First-principles data

HSE06 run on PaOI (R-3m) finished: calculated least direct gap = 0.80 eV
HSE06 run on Pb3TeO6 (#148) finished: calculated least direct gap = 3.35 eV, calculated band gap with spin-orbit coupling = 3.01 eV, calculated least direct gap with spin-orbit coupling = 3.18 eV